compound & symmetry & system & functional & remark & result \\
\hline
monoclinic Ba$_{3}$WO$_{5}$Cl$_{2}$ & No. 11 & - & r2SCAN0 & - & computed largest E$_{g}$ near the Fermi energy 6.279 eV; computed energy gap between occupied and unoccupied states 6.279 eV \\
triclinic CaGe$_{2}$O$_{5}$ & - & carbon on the oxygen site (site 4 of 5), 10% C substitution & HSE06 & - & computed largest E$_{g}$ near the Fermi energy 3.126 eV; computed energy gap between occupied and unoccupied states 3.126 eV; total magnetization of the cell 2 Bohr magnetons \\
rhombohedral MgAl$_{10}$O$_{16}$ & No. 160 & - & GW (G0W0@r2SCAN) & - & computed largest E$_{g}$ near the Fermi energy 7.585 eV; computed energy gap between occupied and unoccupied states 7.585 eV \\
trigonal TlMnAsI$_{6}$ & No. 149 & neutral iodine-site vacancy, 27 atoms per supercell & HSE06 & - & computed largest E$_{g}$ near the Fermi energy 1.576 eV; computed energy gap between occupied and unoccupied states 1.576 eV; total magnetization of the cell 16 Bohr magnetons; maximum site-projected spin moment 4.684 Bohr magnetons \\
Sr4FeSbO8 & Cmmm & - & GW (G0W0@r2SCAN) & not the ground state & computed largest E$_{g}$ near the Fermi energy 3.457 eV; computed energy gap between occupied and unoccupied states 3.457 eV \\
Cd6SeTe5 & C2 & Cl substituting for Te (site 2 of 3), 1 in 15 & HSE06 & - & computed largest E$_{g}$ near the Fermi energy 0.809 eV; computed energy gap between occupied and unoccupied states 0.000 eV \\
alpha-beryllium bromide & - & selenium on the bromine site, 25% Se substitution & r2SCAN+rVV10 & - & computed largest E$_{g}$ near the Fermi energy 3.668 eV; computed energy gap between occupied and unoccupied states 1.042 eV \\
monoclinic MgCd$_{3}$Zn$_{2}$O$_{6}$ & No. 6 & iron on the zinc site (site 1 of 2), on 1 of 4 sublattice sites & HSE06 & doubtful: the moment doesn't fit the electron count, so bands are partly filled on this k-mesh & computed largest E$_{g}$ near the Fermi energy 1.385 eV; computed energy gap between occupied and unoccupied states 0.000 eV; total magnetization of the cell 4.5 Bohr magnetons; maximum site-projected spin moment 3.901 Bohr magnetons \\